Computed values

r2SCAN+rVV10 run on amorphous Al2O3, one H2O molecule, at one cell's lowest site, centred 2 Å from the nearest atom of the undisturbed glass, closest contact H to O 1.42 Å, at rest (remark: a learned potential made the glass; for the intact gas, which may also react with the glass) finished: 7th highest harmonic eigenfrequency of the guest with the glass immobilised = 590 cm⁻¹, 8th highest harmonic eigenfrequency of the guest with the glass immobilised = 390 cm⁻¹, 9th highest harmonic eigenfrequency of the guest with the glass immobilised = 250 cm⁻¹
a collision-limit estimate on ωB97M(2)//PBE0-D3(BJ) run on gas-phase reaction [InCl2I]2 → 2 InCl2I (remark: not checked against measurements) finished: log10(k∞,max/s⁻¹) at 200 °C = 5.2, log10(k∞,max/s⁻¹) at 300 °C = 7.6, log10(k∞,max/s⁻¹) at 400 °C = 9.4
rev-vdW-DF2 on r2SCAN+rVV10 geometries run on methylated silica glass (SiCOH) with equal numbers of methyl groups and Si atoms (simulation cell Si₂₂C₂₂O₃₃H₆₆), reaction Si-O + HBr → Si-Br + H-O of one molecule with one Si-O bond, at the bond with the lowest transition state found (remark: barely checked against measurements; the glass is a bond-switching model; probably about 0.2 eV too low, to judge by coupled cluster on molecules) finished: barrier height from the molecule's lowest-energy configuration adjacent to the bond = 1.19 eV
DD-RSH-CAM run on monoclinic ZrO2 in P21/c, As on O's site, on the 4e site with 3 Zr + 1 O neighbours at a mean 2.21 Å (remark: an unsure finite-size correction; this method missed its lab check) finished: ε(5+/3+) − Ev = 2.94 eV, Ec − ε(5+/3+) = 3.34 eV
r2SCAN ΔSCF on r2SCAN+rVV10 geometries run on OH-terminated α-quartz SiO₂(0001) with 9.7 OH nm⁻² as geminal silanols, C atom (in C12H33HfN4; bonded to 3 H and N; 1.6 Å above the adsorbate-free surface's top heavy atom; one of 2 alike) of reacted Hf(NEtMe)4 (turned into C12H33HfN4 (with H from the slab, on O)), coverage 0.70 per nm² (remark: its lab check passed, but had no case like this; other products may be lower) finished: C 1s core-level binding energy (CLBE, from the surface's pre-adsorption vacuum level, aligned to one measured peak) = 290.15 eV
r2SCAN+rVV10 run on 2H-WSe₂ in P6₃/mmc, potassium at an interstitial site (Kᵢ) finished: Q_Bader(K), q = +1 = 0.73 e
RPBE//rev-vdW-DF2 run on the reaction H2O* + O* → 2 OH* on Ir(211) finished: barrier height from the separately adsorbed reactants = 0.28 eV
r2SCAN+rVV10 run on Ge(100)-(2×1) with SH-Ge-Ge-H dimers, all oriented the same way along the row, reaction S-H* + Hf(NMe2)4 → S-Hf(NMe2)3* + HNMe2 (first ligand exchange), 1.28 nm² cell (remark: not checked against measurements; the reference surface relaxed to a lower form) finished: ΔE_ads before reaction (negative if bound) = -0.69 eV, reaction energy ΔE, separated reactants → separated products = -1.13 eV, energy of the adsorbed products relative to the separated reactants, before desorption = -1.58 eV, energy of desorption of the gaseous product = 0.44 eV
RPBE//rev-vdW-DF2 run on the reaction HF* → F* + H* on Al-terminated γ-TiAl(110) finished: activation barrier relative to the adsorbed reactant = 0.35 eV, apparent activation energy relative to the gas-phase reactant = 0.21 eV
HSE06 ΔSCF on r2SCAN+rVV10 geometries run on F-terminated m-HfO₂(1̄11) (18.3 F nm⁻²), surface Hf atom (bonded to 4 F and 4 O; 2.2 Å below the adsorbate-free surface's top heavy atom) beside reacted AlMe3 (split into CH3Al (on F) and C2H6 (with no bond to the surface)), coverage 0.76 per nm² (remark: its lab check passed, but had no case like this; the surface is metastable, as it has a lower form; other products may be lower; less sure, as electrons probably drifted into a level that the hole pulls down; less sure for a transition metal in a compound) finished: EB(Hf 4f7/2) − EB(substrate Hf 4f7/2) = 0.96 eV
PBEsol run on the Σ59 (553)[1-10] symmetric tilt grain boundary in fcc Al (remark: not checked against measurements) finished: ideal work of separation = 1.65 J/m2
ωB97M-V//ωB97X-D3(BJ) run on gaseous 1,3,5-C6H3F3, name: 1,3,5-trifluorobenzene finished: E(cation, optimized) − E(cation, neutral geometry) = -0.27 eV
optB88-vdW//rev-vdW-DF2 run on elementary step CCHCHC(CH)CHC* + * → CCHCHCCHC* + CH* on Ru(0001) (remark: not checked against measurements) finished: reaction energy for separately adsorbed reactants and products = -0.47 eV
r2SCAN+rVV10 run on clean amorphous InGaZnO₄ surface, N atom (in C2H8NSi; bonded to 2 C and Si, and to Zn of the surface) of reacted SiH3(NMe2) (split into C2H8NSi (on O and Zn) and H (on Ga)), coverage 0.86 per nm² (remark: one small patch, and a learned potential made the glass; other products may be lower) finished: min. N-C bond distance = 1.48 Å, largest bond length d(N–C) = 1.50 Å, bond distance R(N–Si) = 1.82 Å, nitrogen–zinc bond distance to the surface = 2.09 Å, height z (z = 0 at the top heavy atom of the adsorbate-free surface) = 0.4 Å
r²SCAN run on cubic diamond (C), pair made of hydrogen at an interstitial site and arsenic on a lattice site (Hᵢ–As_C), in its lowest form at each charge (remark: the pair may not be bound) finished: relaxation volume ΔV_rel of the +1 charge state, Fermi energy at the valence band edge = 16.2 Å^3, relaxation volume in charge state +1 with the Fermi level at the conduction band minimum = 17.0 Å^3, lower bound over defect orientations of the formation energy change per unit tensile biaxial strain in the (001) plane, charge +1, Fermi level at VBM = -847 meV/%, biaxial strain coefficient of the defect formation energy ((001) plane, tensile positive), highest value over all orientations, charge state +1, Fermi energy at the valence-band edge = -743 meV/%, dE_f/dε for uniaxial stress ∥ [110] (ε > 0 in tension, q = +1, EF = E_VBM, min. over orientations) = -531 meV/%, maximum strain derivative of the defect formation energy over orientations, uniaxial tension along [110], charge state +1, Fermi level at the VBM = -304 meV/%
B3LYP-D4/C-PCM run on NH₂O⁻-induced Si–H bond rupture in Si(SiH₃)₃-H (a molecular model of silicon) in aqueous media, 3 further explicit waters, etchant at 1 mol/L, associative path (remark: this method missed its lab check) finished: Gibbs free energy increase at 25 °C between the two points that define the ωB97M-V barrier = 88.0 kJ mol⁻¹